{"formula": "VBrCl", "sg": "Cm, monoclinic", "case": "substitutional S on the Br site (S_Br), substitution level 1/12", "xc": "PBE+D3(BJ)", "total magnetic moment per cell [Bohr magnetons]": 1, "largest atomic spin magnetic moment [Bohr magnetons]": 2.335}
{"formula": "GeSiN2O", "sg": "P21", "case": "B substituting for Si, 16.7% B", "xc": "LAK", "total magnetic moment per cell [Bohr magnetons]": 1, "largest atomic spin magnetic moment [Bohr magnetons]": 0.331}
{"formula": "cubic BaCl2", "sg": "Fm-3m", "case": "K substituting for Ba, 25% K", "xc": "DFT-r2SCAN", "total magnetic moment per cell [Bohr magnetons]": 0.969, "largest atomic spin magnetic moment [Bohr magnetons]": 0.097}
{"formula": "Mg8S7Se", "sg": "P3m1", "case": "P substituting for S (site 3 of 7), 4.76% P", "xc": "DFT-PBEsol", "total magnetic moment per cell [Bohr magnetons]": 0.998, "largest atomic spin magnetic moment [Bohr magnetons]": 0.286}